Simulation summary

compound; symmetry; case; experiment; method; remark; result
MgPb6S7; C2/m, #12; (001) facet, d_slab = 9.1 Å; -; HSE06; -; E_surf 0.17 J/m^2
ZrAuAl; F-43m; -; -; r²SCAN+D3(BJ)-ATM; -; average volume per atom 20.6 Å³ per atom
Fr2Se3; Cmc21, #36; (110) facet, d_slab = 19.5 Å; -; PBEsol; -; calculated min. direct gap 0.845 eV
BaZnO2; Cmcm; neutral O vacancy (site 2 of 2), 32-atom cell, from the pure elements; -; PBEsol; -; formation energy E_f 4.49 eV
Nb6WZn; I4/mmm, #139; neutral tungsten vacancy (V_W), 32-atom cell, chemical potentials of the pure elements; -; r²SCAN; -; formation energy E_f 2.19 eV
MgHfNiCu; F-43m, #216; (110) facet, d_slab = 6.6 Å; -; PBEsol; -; density of states within about 0.2 eV of the Fermi energy 0.608 states/eV per atom
Zr3NbC2N2; P-6m2, #187; antimony-on-niobium substitution (Sb_Nb), 1 out of 4; -; r²SCAN+SOC; doubtful: it includes the strain energy of another functional's geometry; energy of substitution 7.01 eV
TiCoNi2Si2; P21/m; -; -; HISS; -; density of states within about 0.4 eV of the Fermi energy 0.368 states/eV per atom
Li4ZnN2; R-3m, #166; (11-20) facet, d_slab = 9.0 Å; -; PBEsol; -; electron affinity (EA) 2.69 eV
Ti2SnN; R3m, #160; (11-20) facet, d_slab = 6.1 Å; -; r²SCAN; -; density of states within about 0.2 eV of the Fermi energy 0.537 states/eV per atom
Pd3Au4AgSn8; P-3m1, #164; neutral silver-on-gold antisite (Ag_Au) (next to 2 Pd and 6 Sn), 48-atom cell, chemical potentials of the pure elements; -; SevenNet-0 (machine-learned potential); -; formation energy E_f 0.34 eV
VPt3; P63/mmc, #194; -; VPt3 (phase not stated): ordered moment = 1 μB (for V, 1.7 K, atomically ordered); PBEsol; -; "density of states within about 0.4 eV of the Fermi energy 1.081 states/eV per atom; spin polarization near EF 10.20 %; max. atomic spin moment ms 0.355 μB"